With r2SCAN meta-GGA, we obtain for monoclinic MgCuIn3 [P21/c] a mean atomic volume of 21.0 Å³ per atom. With r2SCAN meta-GGA, we obtain for rhombohedral Fe12As5 [R32] a reflectivity for light of wavelength 450 nm of 50 %, a reflectivity for light of wavelength 550 nm of 53 %, a reflectivity for light of wavelength 633 nm of 56 % and a reflectivity for light of wavelength 650 nm of 57 %. With r2SCAN meta-GGA, we obtain for SrPd3Ga9 [C2/m] a plasma energy ħω_p of 4.39 eV, a square root of the mean-square Fermi velocity of 6.77 ×10⁵ m/s, a resistivity–mean free path product (ρλ) of 18.6 ×10⁻¹⁶ Ω m², a minimum unscreened plasma frequency of 4.14 eV, a maximum plasma frequency of 4.53 eV and a figure of merit ρλ along the optimal transport axis of 17.8 ×10⁻¹⁶ Ω m². With r2SCAN meta-GGA, we obtain for cubic Er4PdGa12 [Im-3m] a reflectivity for light of wavelength 450 nm of 65 %, a reflectivity for light of wavelength 550 nm of 61 %, a reflectivity for light of wavelength 633 nm of 63 % and a reflectivity for light of wavelength 650 nm of 63 %. With r2SCAN meta-GGA, we obtain for monoclinic LaRuZn11 [C2/m] a mean atomic volume of 15.8 Å³ per atom. Calculations on Na2UBr6 [P-3m1] with r2SCAN+U yield a bulk-to-shear modulus ratio of 1.98, a speed of sound (longitudinal) of 2.43 km/s, a transverse wave speed c_T of 1.34 km/s, an average sound velocity of 1.49 km/s, a Debye temperature of 138 K and a κ_L,min of 0.28 W/m-K. With r2SCAN meta-GGA, we obtain for tetragonal RuSb2O6 [P42/mnm] an average spin moment per Ru atom including induced moments of 0.20 μ_B. Calculations on monoclinic Ba2Pd6InBi [C2/m] with r2SCAN meta-GGA yield a Pd–In nearest-neighbor distance of 2.67 angstrom, a Pd–Bi nearest-neighbor distance of 2.70 angstrom and a Ba–Pd nearest-neighbor distance of 3.35 angstrom. Calculations on orthorhombic Zr2TiRh5 [Pbam] with r2SCAN meta-GGA yield a volume-specific absorption cross-section σ_abs/V of a small sphere in H₂O (400–700 nm) of 9.7 μm²/μm³ and a volume-specific absorption cross-section σ_abs/V of a small sphere in H₂O (700–1350 nm) of 4.2 μm²/μm³. With r2SCAN meta-GGA, we obtain for triclinic Ca4HfN4 [P-1] an electric field gradient V_zz at Hf of -19.2 ×10²¹ V/m², a Hf quadrupolar asymmetry parameter η_Q of 0.16, a magnitude of C_Q(Hf) of 1568 MHz and a highest nuclear quadrupole resonance frequency of hafnium of 335 MHz. Calculations on tetragonal Na5LuMo4O16 [I41/a] with r2SCAN meta-GGA yield a pressure derivative of the band gap of -2.6 meV/GPa, a theoretical hydrostatic deformation potential of the gap (dE_g/dlnV) of 0.15 eV, a theoretical direct-gap volume deformation potential a_V of 0.15 eV and a bulk modulus of 57.8 GPa. With r2SCAN meta-GGA, we obtain for tetragonal YNi2Sn2 [P4/nmm] an unscreened Drude plasma frequency ħω_p of 4.86 eV, a lowest principal unscreened plasma frequency of 4.62 eV, a lowest bulk plasmon energy of 14.76 eV, a localised surface plasmon Q factor (−ε_1/ε_2) for 633 nm light of 0.10, a fraction of incident sunlight absorbed by an opaque specimen of 44 % and a visible transmittance T_vis at a film thickness of 10 nm of 38 %. With r2SCAN+U+rVV10, we obtain for monoclinic BaHgMnBr4 [P21/m] a net spin moment of 0.00 Bohr magnetons per atom. With r2SCAN meta-GGA, we obtain for Sc4IrGa3 [P4/mmm] (remark: elastically unstable) a stiffness coefficient c11 of 106 GPa, a stiffness coefficient c12 of 112 GPa, a stiffness coefficient c13 of 83.5 GPa, a stiffness coefficient c33 of 120 GPa, a stiffness coefficient c44 of 76.8 GPa and a stiffness coefficient c66 of 76.7 GPa. With r2SCAN + spin-orbit coupling, we obtain for triclinic LiHI3 [P-1] a r²SCAN energy gap with spin-orbit interaction of 1.68 eV. With r2SCAN meta-GGA, we obtain for tetragonal Ta3Zn [P4/mmm] a Ta 5d partial density of states at the Fermi level per eV per Ta atom of 0.79 and a Zn 3d partial density of states at the Fermi level per eV per Zn atom of 0.019.